Computed values

O_i near the Al2O3/Al0.25Ga0.75N(0001) interface, 5.4 Å into the Al0.25Ga0.75N from interface 2, the N face, (000-1), of Al0.25Ga0.75N against Al2O3, bonded to 2 Al + 2 Ga at charge +2, bonded to 2 Al + 1 N at charge 0; r2SCAN meta-GGA (remark: one site in one model; shallow levels aren't counted; includes a wider rearrangement of the stack; the defect moves or rebonds away from this site); q(E_F = E_VBM), Al0.25Ga0.75N: 2 e; lowest-energy charge state with the Fermi level at the Al0.25Ga0.75N CBM: 0.00 e
N replacing O near the interface of SiO2 on the polar Al0.25Ga0.75N surfaces, 1.3 Å into the amorphous SiO2 from interface 1, the metal face, (0001), of Al0.25Ga0.75N against SiO2, at a site bonded to 1 Ga + 2 Si; r2SCAN meta-GGA (remark: one site in one model; shallow levels aren't counted); q(E_F = E_VBM), Al0.25Ga0.75N: 0.00 e; lowest-energy charge state with the Fermi level at the Al0.25Ga0.75N CBM: -1 e